First-principles data

Q: What does r2SCAN+rVV10 give for the (110) surface of NaGe$_{2}$N$_{3}$ (Cmc2$_{1}$) (t$_{film}$ = 15.1 Å)?
A: The E$_{vac}$ − E$_{CBM}$ is 2.24 eV.

Q: What does DFT-PBE give for the (010) surface of TaTiO$_{4}$ (Cmmm) (t$_{film}$ = 3.4 Å)?
A: The E$_{vac}$ − E$_{CBM}$ is 5.27 eV.

Q: What does HSE06@PBE give for a freestanding sheet of ordered GaTe$_{0.5}$Se$_{0.25}$S$_{0.25}$ (Cm) (number of layers: 1) (remark: doubtful)?
A: The E$_{vac}$ − E$_{CBM}$ is 3.77 eV.

Q: What does DFT-PBEsol give for the (0001) surface of 4H-Ge (P63/mmc) (13.1 Å film, hydrogen-capped)?
A: The E$_{vac}$ − E$_{CBM}$ is 4.11 eV.

Q: What does HSE06@PBE give for the (10-10) surface of 4H-silicon carbide (8.0 Å layer with hydrogen surface passivation)?
A: The E$_{vac}$ − E$_{CBM}$ is 1.86 eV.

Q: What does DFT-PBE give for a freestanding sheet of HfSSe (P3m1) (layer count 3) (remark: doubtful)?
A: The E$_{vac}$ − E$_{CBM}$ is 5.16 eV.

Task: estimate the DFT-r2SCAN result for the (110) surface of HfS$_{2}$ (hafnium disulfide) (I-42d) (t$_{film}$ = 7.8 Å) (remark: doubtful: the cells may differ in a second way, such as a distortion that only some of them made, so their differences needn't come from the stated change).
Answer: E$_{vac}$ − E$_{CBM}$ 4.80 eV

Task: estimate the DFT-PBE result for the (100) surface of Ge5Si (I-4m2) (8.1 Å film, hydrogen-capped).
Answer: E$_{vac}$ − E$_{CBM}$ 3.49 eV

Task: estimate the PBEsol+D3 result for the (010) surface of Cd$_{2}$SiO$_{4}$ (cadmium orthosilicate) (Pbam) (t$_{film}$ = 9.7 Å).
Answer: E$_{vac}$ − E$_{CBM}$ 4.73 eV

Q: What does LAK give for the (11-20) surface of CaMgTe$_{2}$ (P3m1) (t$_{film}$ = 7.1 Å)?
A: The E$_{vac}$ − E$_{CBM}$ is 2.59 eV.

Q: What does DFT-PBE give for the (11-20) surface of CuPt-ordered Ga$_{0.5}$Al$_{0.5}$As (t$_{film}$ = 4.0 Å)?
A: The E$_{vac}$ − E$_{CBM}$ is 3.75 eV.

Q: What does DFT-PBEsol give for the (001) surface of rock-salt lead selenide (t$_{film}$ = 18.3 Å)?
A: The E$_{vac}$ − E$_{CBM}$ is 3.81 eV.
In the lab, PbSe (Fm-3m) shows an electron affinity of 4.2 eV.